Calculated properties

GGA-PBEsol predicts that Ta7V6 [R-3m] has an elastic stiffness constant C33 of 286.9 GPa, an elastic stiffness constant C44 of 54.52 GPa, a Poisson's ratio (Hill) of 0.382, a vL (polycrystal) of 4.689 km s⁻¹, a S-wave velocity of the polycrystalline material of 2.053 km s⁻¹ and a θD from elastic constants of 275.7 K.
GFN1-xTB (tight binding) predicts that ordered Sn0.5Si0.5C3 [I-4] has an elastic stiffness constant C33 of 320.9 GPa, an elastic stiffness constant C44 of 241.6 GPa, a maximum zone-centre vibrational frequency of the computational cell of 1057 cm^-1, a Poisson's ratio (Hill) of 0.254, a calculated Vickers hardness (empirical relation) of 25.68 GPa and a vL (polycrystal) of 9.796 km s⁻¹.
GGA-PBEsol predicts that W6Mo [I4/mmm] has an elastic stiffness constant C33 of 537.3 GPa, an elastic stiffness constant C44 of 141.9 GPa, a Poisson's ratio (Hill) of 0.296, a vL (polycrystal) of 5.336 km s⁻¹, a S-wave velocity of the polycrystalline material of 2.873 km s⁻¹ and a θD from elastic constants of 381.8 K.
r²SCAN gives LaYCd6 [P4/mmm] an elastic stiffness constant C33 of 77.58 GPa, an elastic stiffness constant C44 of 32.31 GPa, a Poisson's ratio (Hill) of 0.332, a vL (polycrystal) of 3.416 km s⁻¹, a S-wave velocity of the polycrystalline material of 1.714 km s⁻¹ and a θD from elastic constants of 198.8 K.
GGA-PBEsol predicts that MgPt4Zn2Ge [P4/mmm] has an elastic stiffness constant C33 of 240.7 GPa, an elastic stiffness constant C44 of 67.88 GPa and a Poisson's ratio (Hill) of 0.335.
GGA-PBEsol predicts that YRuSb2 [P4/nmm] has an elastic stiffness constant C33 of 128.5 GPa, an elastic stiffness constant C44 of 48.11 GPa, a Poisson's ratio (Hill) of 0.266, a vL (polycrystal) of 4.392 km s⁻¹, a S-wave velocity of the polycrystalline material of 2.480 km s⁻¹ and a θD from elastic constants of 292.1 K.
r2SCAN+D3(BJ) predicts that SbAt3 [R-3] has an elastic stiffness constant C33 of 20.09 GPa, an elastic stiffness constant C44 of 5.91 GPa and a Poisson's ratio (Hill) of 0.260.
GGA-PBEsol predicts that Ta3Nb4Rh [P4/mmm] has an elastic stiffness constant C33 of 287.5 GPa, an elastic stiffness constant C44 of 49.33 GPa, a Poisson's ratio (Hill) of 0.387, a vL (polycrystal) of 4.699 km s⁻¹, a S-wave velocity of the polycrystalline material of 2.016 km s⁻¹ and a θD from elastic constants of 263.4 K.
GGA-PBEsol predicts that Sr3Mg2 [P4/mmm] has an elastic stiffness constant C33 of 27.09 GPa, an elastic stiffness constant C44 of 16.48 GPa, a Poisson's ratio (Hill) of 0.234, a vL (polycrystal) of 3.550 km s⁻¹, a S-wave velocity of the polycrystalline material of 2.091 km s⁻¹ and a θD from elastic constants of 203.9 K.
GGA-PBEsol gives RuPtNi2Al2 [P4mm] an elastic stiffness constant C33 of 216.7 GPa, an elastic stiffness constant C44 of 147.4 GPa, a Poisson's ratio (Hill) of 0.341, a vL (polycrystal) of 5.495 km s⁻¹, a S-wave velocity of the polycrystalline material of 2.700 km s⁻¹ and a θD from elastic constants of 388.6 K.
GGA-PBEsol gives Pt2AgGa2 [P4/mbm] an elastic stiffness constant C33 of 332.9 GPa, an elastic stiffness constant C44 of 51.40 GPa, a Poisson's ratio (Hill) of 0.355, a vL (polycrystal) of 4.283 km s⁻¹, a S-wave velocity of the polycrystalline material of 2.033 km s⁻¹ and a θD from elastic constants of 273.1 K.
r²SCAN gives Zr2Ga [I4/mcm] an elastic stiffness constant C33 of 192.3 GPa, an elastic stiffness constant C44 of 87.01 GPa, a Poisson's ratio (Hill) of 0.262, a vL (polycrystal) of 5.345 km s⁻¹, a S-wave velocity of the polycrystalline material of 3.037 km s⁻¹ and a θD from elastic constants of 368.1 K.
GGA-PBEsol predicts that SrMg2Ag2Sn2 [R-3m] has an elastic stiffness constant C33 of 73.30 GPa, an elastic stiffness constant C44 of 22.03 GPa, a Poisson's ratio (Hill) of 0.271, a vL (polycrystal) of 3.781 km s⁻¹, a S-wave velocity of the polycrystalline material of 2.120 km s⁻¹ and a θD from elastic constants of 245.0 K.
GGA-PBEsol predicts that IrPdPtAgO6 [R3] has an elastic stiffness constant C33 of 181.2 GPa, an elastic stiffness constant C44 of 26.67 GPa, a maximum zone-centre vibrational frequency of the computational cell of 584.9 cm^-1, a ΔH_mix relative to IrPt2AgO6 (R3) and IrPd2AgO6 (R3) of 10.87 meV/atom, a Poisson's ratio (Hill) of 0.431 and a vL (polycrystal) of 4.650 km s⁻¹.
GGA-PBEsol gives YHfPt4Ga2 [P-6m2] an elastic stiffness constant C33 of 244.2 GPa, an elastic stiffness constant C44 of 54.79 GPa, a Poisson's ratio (Hill) of 0.347, a vL (polycrystal) of 4.155 km s⁻¹, a S-wave velocity of the polycrystalline material of 2.012 km s⁻¹ and a θD from elastic constants of 259.1 K.
HSEsol gives Ir4Cu [I4/m] an elastic stiffness constant C33 of 562.7 GPa, an elastic stiffness constant C44 of 235.0 GPa and a Poisson's ratio (Hill) of 0.271.
GGA-PBEsol gives ordered Ga0.75Al0.25P0.25Sb0.75 [P3m1] an elastic stiffness constant C33 of 125.2 GPa, an elastic stiffness constant C44 of 26.86 GPa, a Poisson's ratio (Hill) of 0.262, a calculated Vickers hardness (empirical relation) of 4.998 GPa, a vL (polycrystal) of 4.535 km s⁻¹ and a S-wave velocity of the polycrystalline material of 2.576 km s⁻¹.
GGA-PBEsol predicts that Mo4Co3 [P6/mmm] has an elastic stiffness constant C33 of 605.9 GPa, an elastic stiffness constant C44 of 117.1 GPa and a Poisson's ratio (Hill) of 0.307.
HSE12 predicts that Ta3V8Au [P3m1] has an elastic stiffness constant C33 of 338.9 GPa, an elastic stiffness constant C44 of 63.83 GPa and a Poisson's ratio (Hill) of 0.356.
GGA-PBEsol predicts that MgRu2Ge2 [I4/mmm] has an elastic stiffness constant C33 of 207.0 GPa, an elastic stiffness constant C44 of 21.23 GPa, a Poisson's ratio (Hill) of 0.387, a vL (polycrystal) of 5.032 km s⁻¹, a S-wave velocity of the polycrystalline material of 2.163 km s⁻¹ and a θD from elastic constants of 284.2 K.
GGA-PBEsol predicts that PtAu4Ag4 [I4/mmm] has an elastic stiffness constant C33 of 186.2 GPa, an elastic stiffness constant C44 of 49.04 GPa, a Poisson's ratio (Hill) of 0.396, a vL (polycrystal) of 3.612 km s⁻¹, a S-wave velocity of the polycrystalline material of 1.499 km s⁻¹ and a θD from elastic constants of 198.1 K.
GGA-PBEsol gives TaNb2Co9 [R-3m] an elastic stiffness constant C33 of 501.2 GPa, an elastic stiffness constant C44 of 123.5 GPa, a Poisson's ratio (Hill) of 0.280, a vL (polycrystal) of 6.487 km s⁻¹, a S-wave velocity of the polycrystalline material of 3.587 km s⁻¹ and a θD from elastic constants of 526.6 K.
GGA-PBEsol gives Y3Ag2In [P4/mmm] an elastic stiffness constant C33 of 98.12 GPa, an elastic stiffness constant C44 of 41.04 GPa, a Poisson's ratio (Hill) of 0.319, a vL (polycrystal) of 3.996 km s⁻¹, a S-wave velocity of the polycrystalline material of 2.059 km s⁻¹ and a θD from elastic constants of 238.4 K.
GGA-PBEsol gives ordered InP0.6As0.4 [R-3m] an elastic stiffness constant C33 of 107.0 GPa, an elastic stiffness constant C44 of 45.69 GPa, a Poisson's ratio (Hill) of 0.313, a vL (polycrystal) of 4.396 km s⁻¹, a S-wave velocity of the polycrystalline material of 2.295 km s⁻¹ and a θD from elastic constants of 276.1 K.